First-principles data

monoclinic V3Nb5Ta6B8C8 (100) surface (#8)
functional: DFT (r2SCAN)
remark: on the first side of (100), O next to Nb, H to C and Nb
ΔE‡_diss from H2O(g) (r²SCAN): 0.10 eV
r2SCAN H2O* dissociation barrier: 0.70 eV
r2SCAN TS energy for H2O dissociation relative to the gas-phase molecule and clean surface: 0.1 eV

orthorhombic Nb2SiB2 (001) surface (#59)
functional: DFT (r2SCAN)
remark: on (001), nearest to Si
ΔE‡_diss from H2O(g) (r²SCAN): 0.27 eV
r2SCAN H2O* dissociation barrier: 0.39 eV
r2SCAN TS energy for H2O dissociation relative to the gas-phase molecule and clean surface: 0.27 eV

orthorhombic Tl2Pd13 (001) surface (#69)
functional: DFT (r2SCAN)
remark: on (001), next to Pd
ΔE‡_diss from H2O(g) (r²SCAN): 0.48 eV
r2SCAN H2O* dissociation barrier: 0.88 eV
r2SCAN TS energy for H2O dissociation relative to the gas-phase molecule and clean surface: 0.48 eV
r2SCAN energy of H2O fragments coadsorbed on neighboring sites: -0.18 eV

orthorhombic GaNi4N (010) surface (#65)
functional: DFT (r2SCAN)
remark: on (010), O next to Ni, H to N
ΔE‡_diss from H2O(g) (r²SCAN): 0.66 eV
r2SCAN H2O* dissociation barrier: 0.87 eV
r2SCAN TS energy for H2O dissociation relative to the gas-phase molecule and clean surface: 0.66 eV
r2SCAN energy of H2O fragments coadsorbed on neighboring sites: 0.47 eV

orthorhombic Rh3MgGe2 (001) surface (#62)
functional: DFT (r2SCAN)
remark: on (001), with the saddle 0.14 eV below the gas
ΔE‡_diss from H2O(g) (r²SCAN): 0.00 eV

tetragonal SnPt5CoSc (112) surface (#123)
functional: DFT (r2SCAN)
remark: on (112), with the saddle 0.55 eV below the gas
ΔE‡_diss from H2O(g) (r²SCAN): 0.00 eV

tetragonal Ir2ScSi2 (001) surface (#139)
functional: DFT (r2SCAN)
remark: on (001), with the saddle 0.75 eV below the gas
ΔE‡_diss from H2O(g) (r²SCAN): 0.00 eV

tetragonal Be3Au2Ir2 (001) surface (#139)
functional: DFT (r2SCAN)
remark: on (001), next to Au
ΔE‡_diss from H2O(g) (r²SCAN): 1.01 eV
r2SCAN H2O* dissociation barrier: 1.31 eV
r2SCAN TS energy for H2O dissociation relative to the gas-phase molecule and clean surface: 1.01 eV
r2SCAN energy of H2O fragments coadsorbed on neighboring sites: 0.28 eV

monoclinic IrW (001) surface (#10)
functional: DFT (r2SCAN)
remark: on (001), next to Ir
ΔE‡_diss from H2O(g) (r²SCAN): 0.92 eV
r2SCAN H2O* dissociation barrier: 1.30 eV
r2SCAN TS energy for H2O dissociation relative to the gas-phase molecule and clean surface: 0.92 eV
r2SCAN energy of H2O fragments coadsorbed on neighboring sites: 0.37 eV

trigonal Au4Ta5C3 (0001) surface (#164)
functional: DFT (r2SCAN)
remark: on the second side of (0001), next to Au
ΔE‡_diss from H2O(g) (r²SCAN): 1.27 eV
r2SCAN H2O* dissociation barrier: 1.57 eV
r2SCAN TS energy for H2O dissociation relative to the gas-phase molecule and clean surface: 1.27 eV
r2SCAN energy of H2O fragments coadsorbed on neighboring sites: 0.75 eV

monoclinic PdNi5TaTe2 (100) surface (#12)
functional: DFT (r2SCAN)
remark: on (100), next to Pd
ΔE‡_diss from H2O(g) (r²SCAN): 1.64 eV
r2SCAN H2O* dissociation barrier: 1.91 eV
r2SCAN TS energy for H2O dissociation relative to the gas-phase molecule and clean surface: 1.64 eV
r2SCAN energy of H2O fragments coadsorbed on neighboring sites: 1.40 eV

MgIr5PtZnGa4 (Imm2), (010) surface
functional: DFT (r2SCAN)
remark: on the MgIrPtZn side of (010), with the saddle 0.02 eV below the gas
ΔE‡_diss from H2O(g) (r²SCAN): 0.00 eV

trigonal AuNb2C (0001) surface (#164)
functional: DFT (r2SCAN)
remark: on (0001), next to Au
ΔE‡_diss from H2O(g) (r²SCAN): 1.26 eV
r2SCAN H2O* dissociation barrier: 1.55 eV
r2SCAN TS energy for H2O dissociation relative to the gas-phase molecule and clean surface: 1.26 eV
r2SCAN energy of H2O fragments coadsorbed on neighboring sites: 0.79 eV

monoclinic Au2ReNb3 (001) surface (#10)
functional: DFT (r2SCAN)
remark: on (001), next to Au
ΔE‡_diss from H2O(g) (r²SCAN): 1.31 eV
r2SCAN H2O* dissociation barrier: 1.57 eV
r2SCAN TS energy for H2O dissociation relative to the gas-phase molecule and clean surface: 1.31 eV
r2SCAN energy of H2O fragments coadsorbed on neighboring sites: 0.84 eV

trigonal PbGaHf3B3 (0001) surface (#150)
functional: DFT (r2SCAN)
remark: on (0001), O next to Ga, H to Pb
ΔE‡_diss from H2O(g) (r²SCAN): 0.55 eV
r2SCAN H2O* dissociation barrier: 0.98 eV
r2SCAN TS energy for H2O dissociation relative to the gas-phase molecule and clean surface: 0.55 eV
r2SCAN energy of H2O fragments coadsorbed on neighboring sites: 0.10 eV

monoclinic HgAuTaTi2C2 (001) surface (#10)
functional: DFT (r2SCAN)
remark: on (001), O next to Hg, H to Au
ΔE‡_diss from H2O(g) (r²SCAN): 1.08 eV
r2SCAN H2O* dissociation barrier: 1.37 eV
r2SCAN TS energy for H2O dissociation relative to the gas-phase molecule and clean surface: 1.08 eV
r2SCAN energy of H2O fragments coadsorbed on neighboring sites: 0.37 eV

tetragonal Ni2Ca3Ge2Se3 (001) surface (#139)
functional: DFT (r2SCAN)
remark: on the Ge side of (001), O next to Ge, H to Ge and Ni
ΔE‡_diss from H2O(g) (r²SCAN): 0.83 eV
r2SCAN H2O* dissociation barrier: 1.00 eV
r2SCAN TS energy for H2O dissociation relative to the gas-phase molecule and clean surface: 0.83 eV

Ru4ZnGa2Sn (P4/mmm), (112) surface
functional: DFT (r2SCAN)
remark: on (112), next to Ru
ΔE‡_diss from H2O(g) (r²SCAN): 0.38 eV
r2SCAN H2O* dissociation barrier: 0.85 eV
r2SCAN TS energy for H2O dissociation relative to the gas-phase molecule and clean surface: 0.38 eV

hexagonal PtNi (10-10) surface (#194)
functional: DFT (r2SCAN)
remark: on (10−10), O next to Ni, H to Pt
ΔE‡_diss from H2O(g) (r²SCAN): 0.20 eV
r2SCAN H2O* dissociation barrier: 0.83 eV
r2SCAN TS energy for H2O dissociation relative to the gas-phase molecule and clean surface: 0.2 eV
r2SCAN energy of H2O fragments coadsorbed on neighboring sites: -0.52 eV

Co2GeSi (P21), (101) surface
functional: DFT (r2SCAN)
remark: on (101), O next to Si, H to Co
ΔE‡_diss from H2O(g) (r²SCAN): 0.27 eV
r2SCAN H2O* dissociation barrier: 0.54 eV
r2SCAN TS energy for H2O dissociation relative to the gas-phase molecule and clean surface: 0.27 eV
r2SCAN energy of H2O fragments coadsorbed on neighboring sites: -0.89 eV

cubic MoW3 (110) surface (#225)
functional: DFT (r2SCAN)
remark: on (110), with the saddle 0.23 eV below the gas
ΔE‡_diss from H2O(g) (r²SCAN): 0.00 eV

cubic Zn3Pt12Ca (111) surface (#229)
functional: DFT (r2SCAN)
remark: on (111), with the saddle 0.17 eV below the gas
ΔE‡_diss from H2O(g) (r²SCAN): 0.00 eV

monoclinic AlAuPd6 (31-2) surface (#12)
functional: DFT (r2SCAN)
remark: on (31−2), nearest to Al and Pd
ΔE‡_diss from H2O(g) (r²SCAN): 0.00 eV
r2SCAN H2O* dissociation barrier: 0.51 eV
r2SCAN TS energy for H2O dissociation relative to the gas-phase molecule and clean surface: 0 eV
r2SCAN energy of H2O fragments coadsorbed on neighboring sites: -0.89 eV

trigonal Al4Ag3Ta4C2 (0001) surface (#164)
functional: DFT (r2SCAN)
remark: on (0001), next to Ag
ΔE‡_diss from H2O(g) (r²SCAN): 1.22 eV
r2SCAN H2O* dissociation barrier: 1.51 eV
r2SCAN TS energy for H2O dissociation relative to the gas-phase molecule and clean surface: 1.22 eV
r2SCAN energy of H2O fragments coadsorbed on neighboring sites: 0.57 eV

tetragonal PtWTa2 (001) surface (#129)
functional: DFT (r2SCAN)
remark: on (001), next to Pt
ΔE‡_diss from H2O(g) (r²SCAN): 0.26 eV
r2SCAN H2O* dissociation barrier: 0.76 eV
r2SCAN TS energy for H2O dissociation relative to the gas-phase molecule and clean surface: 0.26 eV
r2SCAN energy of H2O fragments coadsorbed on neighboring sites: -0.57 eV

trigonal Ti6N7 (0001) surface (#164)
functional: DFT (r2SCAN)
remark: on (0001), O next to Ti, H to N and Ti
ΔE‡_diss from H2O(g) (r²SCAN): 0.08 eV
r2SCAN H2O* dissociation barrier: 0.21 eV
r2SCAN TS energy for H2O dissociation relative to the gas-phase molecule and clean surface: 0.08 eV

triclinic AgCuPtPdNa2 (100) surface (#2)
functional: DFT (r2SCAN)
remark: on (100), with the saddle 0.17 eV below the gas
ΔE‡_diss from H2O(g) (r²SCAN): 0.00 eV

rhombohedral Ca3NaSi8 (04-45) surface (#166)
functional: DFT (r2SCAN)
remark: on (04−45), with the saddle 0.69 eV below the gas
ΔE‡_diss from H2O(g) (r²SCAN): 0.00 eV

tetragonal Cu9BaGe4 (001) surface (#140)
functional: DFT (r2SCAN)
remark: on (001), O next to Ba and Cu, H to Cu
ΔE‡_diss from H2O(g) (r²SCAN): 0.33 eV
r2SCAN H2O* dissociation barrier: 0.99 eV
r2SCAN TS energy for H2O dissociation relative to the gas-phase molecule and clean surface: 0.33 eV
r2SCAN energy of H2O fragments coadsorbed on neighboring sites: -0.89 eV

orthorhombic CoReB (112) surface (#62)
functional: DFT (r2SCAN)
remark: on (112), O next to Re, H to Co and Re
ΔE‡_diss from H2O(g) (r²SCAN): 0.03 eV
r2SCAN H2O* dissociation barrier: 0.93 eV
r2SCAN TS energy for H2O dissociation relative to the gas-phase molecule and clean surface: 0.03 eV

orthorhombic Ni3Na2Ge5 (010) surface (#72)
functional: DFT (r2SCAN)
remark: on (010), O next to Na, H to Ge, Na and Ni
ΔE‡_diss from H2O(g) (r²SCAN): 0.34 eV
r2SCAN H2O* dissociation barrier: 0.86 eV
r2SCAN TS energy for H2O dissociation relative to the gas-phase molecule and clean surface: 0.34 eV

rhombohedral AgLaO2 (01-12) surface (#166)
functional: DFT (r2SCAN)
remark: on (01−12), with the saddle 0.55 eV below the gas
ΔE‡_diss from H2O(g) (r²SCAN): 0.00 eV